Computed values

- ScMgAl2 (space group P4/mmm): BEEF-vdW volume 18.8 Å^3/atom
- GaInTe₃ (space group Cc, monoclinic): HSE06 volume 34.9 Å^3/atom